Calculated properties

Ni4SiPd3 in Pm, spins ferromagnetic by DFT-PBEsol -> net spin moment 0.10 μB per atom
Zr2V2GeSi in P4mm by SevenNet-l3i5 (machine-learned potential) -> C44 55.54 GPa